crystal; system; method; remark; shortest bond from adsorbate Br to surface Ru [Å]; shortest H···O hydrogen-bond distance (adsorbate Br-H donor) [Å]; largest change in Br-H bond length on adsorption [Å]
HBr adsorbed on Ru(0001), with a quarter layer of O in hcp hollows (2×2); coverage 0.99 per nm², intact; r2SCAN+rVV10; at best metastable, as a reacted form is lower in r2SCAN+rVV10; 2.65; 1.98; 0.036